Within revTPSS, Sb substituting for Ge in YAl2Ge2 [P-3m1] (1 in 12) (remark: doubtful: it includes the strain energy of another functional's geometry) is found to have a substitution energy of 0.8 eV.
Within r2SCAN, a substitutional Ge impurity at the Al site (next to 3 Ni) in trigonal Al4 Cu1 Ni1 [P3m1] (1 in 16) is found to have a substitution energy of 0.7 eV.
A substitutional P impurity at the Sn site in trigonal Al1 H1 Sn1 Sr1 [P3m1] (1 in 9) was studied in PET-OMat-S (machine-learned potential), where its substitution energy equals -0.6 eV.
A substitutional Ge impurity at the Al site in trigonal Al1 Ga1 In2 S1 Se3 [P3m1] (1 in 4) was studied in PET-OMat-S+D3(BJ) (machine-learned potential), where its substitution energy equals 1.6 eV.